DFT results

MoC in P6̄m2, vacancy-mediated migration of Ru, on Mo's site, paired with a vacancy of Mo; optB86b-vdW on r²SCAN geometries (remark: not checked against measurements); E_b(solute–vacancy), with E_b > 0 for attraction: 0.28 eV
gas-phase PH₂(NCO) fragmenting into PH(NCO) and atomic hydrogen; r²SCAN-D4//ωB97X-D3(BJ) (remark: not checked against measurements); bond dissociation energy at 0 K: 3.07 eV